crystal & symmetry & system & theory & remark & result \\
\hline
orthorhombic Sc2InN(0 0 1) slab & Cmcm, #63 & 4.5 Å thick film & DFT-HSE06 & - & calculated band gap 0.00 eV \\
rhombohedral TaNbC2 & R3m, #160 & neutral carbon vacancy defect (site 1 of 2), 28-atom cell, chemical potentials of the pure elements & DFT-r2SCAN & - & formation energy 1.96 eV \\
orthorhombic Mg2SSe(0 1 0) slab & Pmmn, #59 & 21.3 Å thick film & SevenNet-0 (machine-learned potential) & - & surface energy 0.27 J/m² \\
orthorhombic Ga3Al2P5(0 1 0) slab & Imm2, #44 & 9.6 Å thick film & PBEsol+D3(BJ) & - & surface energy 1.13 J/m² \\
cubic YFeF6(0 0 1) slab & Fm-3m, #225 & 12.3 Å thick film & HISS & - & calculated band gap 5.27 eV \\
monoclinic In4Ga3AlSb8 & Cm, #8 & gallium-site tin (site 2 of 3), 1 in every 6 substituted & DFT-r2SCAN & - & lattice constant a 29.57 Å; lattice constant b 4.536 Å; lattice constant c 7.839 Å; mean distance from the doped site to its 4 nearest neighbours 2.877 Å; change in volume per atom 2.022 % \\
orthorhombic TiMo3 & Cmmm, #65 & - & WC & - & density of states within about 0.2 eV of the Fermi level 0.897 states/eV per atom; mean Fermi velocity 4.350 10⁵ m/s \\
cubic SrCaSn(1 1 0) slab & F-43m, #216 & 10.9 Å thick film & SCAN & - & electron affinity 2.70 eV \\
rhombohedral In7PAs4Sb2 & R3m, #160 & neutral indium vacancy defect (site 7 of 7), supercell of 42 atoms & r2SCAN+D3(BJ) & doubtful: the moment doesn't fit the electron count, so bands are partly filled on this k-mesh & net spin moment of the cell 1.889 μB; largest spin moment on one atom 0.521 μB \\
tetragonal ZnGa3Al12 & P4/mmm, #123 & neutral aluminum vacancy defect (site 4 of 5), 32-atom cell, chemical potentials of the pure elements & DFT-r2SCAN & doubtful & formation energy 0.25 eV \\
tetragonal MgScZr(1 1 0) slab & I4mm, #107 & 11.3 Å thick film & DFT-r2SCAN & - & surface energy 1.41 J/m² \\
PtSe & P42/m & neutral Ne interstitial, 32-atom cell, Se-rich & DFT-HSE06 & doubtful: it includes the strain energy of another functional's geometry & formation energy 3.14 eV \\